First-principles data

trigonal InSnSb (P3m1) by r2SCAN+rVV10 -> electric field gradient Vzz at Sb 2.48 ×10²¹ V/m², asymmetry parameter η of the Sb EFG tensor 0.00, magnitude of the Sb quadrupole coupling constant 32.6 MHz, Sb NQR frequency ν_NQR (highest line) 9.77 MHz
trigonal PbCdTeO6 (P-31c) by r²SCAN -> electric field gradient Vzz at Pb 19.3 ×10²¹ V/m², asymmetry parameter η of the Pb EFG tensor 0.00, electric field gradient Vzz at Cd 0.61 ×10²¹ V/m², asymmetry parameter η of the Cd EFG tensor 0.00, electric field gradient Vzz at Te 3.53 ×10²¹ V/m², asymmetry parameter η of the Te EFG tensor 0.00
orthorhombic Rb2NaSrCl5 (Cmc2_1) by r2SCAN+rVV10 shifted to the HSE06 gap -> refractive index n along [100] at λ = 589 nm 1.62, refractive index n along [010] at λ = 589 nm 1.62, refractive index for 589 nm light polarised parallel to the c-axis 1.61
tetragonal MgPd6Al (P4/mmm) by r²SCAN -> volume per atom 14.8 A^3/atom
C12H11Cl2N3Zn (P-1) by r2SCAN+rVV10 shifted to the HSE06 gap -> 589 nm refractive index along an indicatrix axis inclined at 26° to a 1.74, refractive index at 43° from [001] at a wavelength of 589 nm 1.95, refractive index at 47° from [001] at a wavelength of 589 nm 4.98
tetragonal ZrRhPtZn (I-4m2) by r²SCAN -> Zr 4d electron count per atom (filled states) 3.1, centroid of the occupied Zr 4d PDOS (EF = 0) -3.16 eV, Rh 4d electron count per atom (filled states) 8.5, centroid of the occupied Rh 4d PDOS (EF = 0) -2.63 eV, Pt 5d electron count per atom (filled states) 9.0, centroid of the occupied Pt 5d PDOS (EF = 0) -3.96 eV
monoclinic Sr2Ti6O13 (C2/m) by r2SCAN+U -> single-crystal elastic constant C46 11.9 GPa
orthorhombic Pr2Ru3Ge5 (Ibam), 99Ru Mössbauer spectrum by r²SCAN -> site-averaged isomer shift δIS (rel. to Ru metal) -0.46 mm/s
Sr5Si6 (Cmmm) by r²SCAN -> ε′(633 nm) 6.2, absorptive part ε2 of the complex permittivity for 633 nm light 6.3
triclinic C12H23PSe (P-1) by HSE06 -> calculated minimum direct band gap 5.00 eV, calculated band gap in the presence of spin-orbit coupling 4.95 eV
monoclinic BiGaCl4 (C2/c) by r2SCAN+rVV10 -> electron effective mass m* 0.81 m0
monoclinic Ba2PbF8 (Cm) by r²SCAN -> effective mass of holes at an angle of 6° to [10−1] 11 m0, effective mass of holes at an angle of 22° to [101] 45 m0
EuInCl3 (Cmcm) by r2SCAN+rVV10 -> electron DOS mass mde 0.30 m0, conduction band effective density of states Nc at 300 K 4.2e+18 cm⁻³, spacing of the two lowest conduction bands in the spin channel of the CBM 0.80 eV, energy separation to the opposite-spin conduction band minimum 0.17 eV, mh* 26 m0, hole DOS mass mdh 22 m0
monoclinic Ba2CuAu6Sn (C2/m) by r²SCAN -> NN Cu–Au separation 2.52 angstrom, NN Au–Sn separation 2.71 angstrom, NN Ba–Au separation 3.50 angstrom
Lu8CoIn3 (P63mc) by r²SCAN -> formation energy from the elements -0.40 eV per atom
orthorhombic Y3SiSe2 (Immm) by r²SCAN -> G 51.4 GPa, Young's modulus (Y) 126 GPa, Poisson's coefficient ν 0.23, ρ 5.12 g/cm3, modulus of hydrostatic compression 76.2 GPa, universal elastic anisotropy index 0.66
triclinic AgCdF6 (P-1) by r²SCAN -> volume per atom 14.1 A^3/atom
LiCmPo2 (R-3m) by r2SCAN+rVV10 -> valence-band hole effective mass within the ab plane 1.3 m0, hole effective mass along c 0.28 m0
tetragonal ZrTiCo (P4/nmm) by r²SCAN -> net magnetic moment μ 0.00 μB/atom
orthorhombic Y3Au4Zn4 (Immm) by r²SCAN -> ε′(633 nm) -10, absorptive part ε2 of the complex permittivity for 633 nm light 11
orthorhombic Ca4Ga3Ge (Pmm2) by r²SCAN -> unscreened Drude plasma energy 2.99 eV, smallest eigenvalue of the unscreened plasma frequency tensor 1.85 eV, energy of the lowest-lying plasmon 12.37 eV, percentage of solar radiation absorbed by an opaque slab 53 %, daylight transmission at 10 nm thickness 30 %, spectral extent of optical hyperbolicity 0.15 eV
tetragonal ZnGa5 (P4/mmm) by r²SCAN -> DOS(EF) 0.32 per eV per atom
tetragonal LaMnRhP2 (I-4m2) by r²SCAN -> electric field gradient Vzz at La -1.87 ×10²¹ V/m², asymmetry parameter η of the La EFG tensor 0.90, magnitude of the La quadrupole coupling constant 9.32 MHz, La NQR frequency ν_NQR (highest line) 1.82 MHz, electric field gradient Vzz at Mn 1.90 ×10²¹ V/m², asymmetry parameter η of the Mn EFG tensor 0.07
Nb3As2 (P4/m) by r²SCAN -> mean atoms-in-molecules (AIM) charge on Nb 0.89 e, mean atoms-in-molecules (AIM) charge on As -1.34 e